cubic yttrium oxide, Zr(Y)–H(i), charge -1, spin 1/2, on the Y site with 6 O at a mean 2.28 Å, about C1 symmetry, nucleus: Y with 6 O at 2.25 to 2.36 Å, 3.78 Å from the atom with the most spin / DD-PBE0 on HSE06 geometries (remark: hardly checked against measurements for such a metal; the isotropic part lacks core polarization) / isotropic ⁸⁹Y hyperfine coupling a: -2.62 MHz / axial ⁸⁹Y hyperfine coupling b (A∥ = a + 2b): -1.38 MHz